DFT results

crystal	space group	case	measured	functional	remark	result
Sn2PbSe3	P-3m1	-	-	PBE	-	formation enthalpy -0.5 eV atom⁻¹
Fe6Co	C2/m	-	-	PET-OMat-S (machine-learned potential)	-	lowest zone-center optical phonon frequency (negative if imaginary) 122.4 cm⁻¹
trigonal SnZnS₃	#156	input geometry with Cm symmetry	-	PET-OMat-S+D3(BJ) (machine-learned potential)	-	relative energy E_rel (reference: P3m1 structure) 0.00 meV atom⁻¹
Hf2SnSiO8	Imm2	-	-	MACE-MPA-0 (machine-learned potential)	-	B0 195 GPa
rhombohedral Al₂BiLaO₆	#155	biaxially strained by +2% in the (0001) plane	-	r2SCAN	-	elastic strain energy 11.95 meV atom⁻¹; mean in-plane normal stress in the tension-positive convention 8.567 GPa
orthorhombic NbSc₅	#25	-	-	PBE	doubtful: it includes the strain energy of another functional's geometry	formation enthalpy 0.1 eV atom⁻¹
rhombohedral Ni₂PtFe	#166	-	-	EAM (force field)	-	B0 162 GPa
cubic Mn₃NCl₃	#221	-	-	PW91+U	-	largest atomic spin magnetic moment 4.635 Bohr magnetons
ScInO3	R32	-0.8% uniaxial strain along [11-20]	-	PBEsol	-	average transverse strain 0.292 %
Ta5Hf3C8	R-3m	-	-	MACE-MPA-0 (machine-learned potential)	-	B0 349 GPa
HfSSe	P21/m	+1.6% uniaxial strain along [001], other dimensions held	-	LDA	-	theoretical minimum vertical band gap 0.572 eV
triclinic ScAgSTe	#1	-	-	PBE	-	average electron effective mass 0.90 m_e
ordered Sn₀.₇₅Ge₀.₂₅S₂	-	2D sheet	-	PBEsol+D3(BJ)	-	ionization potential (IP) 6.5 eV
trigonal NbZr₄CrN₆	#164	lattice parameters set to CrTi₄NbN₆ values	-	PBEsol	-	density of states N(E) averaged over approximately EF ± 0.4 eV 0.306 states/eV per atom; spin polarization near the Fermi level 0.61 %; largest atomic spin magnetic moment 1.677 Bohr magnetons
cubic ordered Ge₀.₁₂₅Si₀.₈₇₅	#215	biaxially strained by -0.75% in the (001) plane	-	Tersoff (force field)	without LO-TO splitting	top zone-centre optical mode 534 cm⁻¹
cubic ZrSe₂	#225	-	ZrSe2 (hexagonal, P-3m1): density = 5.48 g/cm³	r2SCAN	-	mass per unit volume 5.799 g cm⁻³; mean nearest-neighbor separation 2.851 angstrom; lattice constant a 6.584 angstrom; average of the 4 shortest interatomic distances from the Se site 2.851 angstrom